First-principles data

With r2SCAN on HSE06 geometries, we obtain for a Ta$_{i}$ center in corundum (Al$_2$O$_3$) (Q = -1, S = 1, ~C1) (remark: this charge is never the stable one; the ground state is unsure) a net spin magnetization summed over all Al sites of 0.27 electrons, a net spin magnetization summed over all O sites of 0.52 electrons and a net spin magnetization summed over all Ta sites of 1.21 electrons.
With r2SCAN on HSE06 geometries, we obtain for the Ge$_{Al}$-Li$_{Al}$ associate in AlN (q = 0, S = 1/2, approximate Cs symmetry) a net spin magnetization summed over all Al sites of 0.00 electrons, a net spin magnetization summed over all Ge sites of 0.00 electrons, a net spin magnetization summed over all Li sites of 0.02 electrons and a net spin magnetization summed over all N sites of 0.98 electrons.